First-principles data

Crystal; Space group; Method; Remark; ⟨vF⟩ [10⁵ m/s]
Pb3Si; P3m1; WC; doubtful; 5.006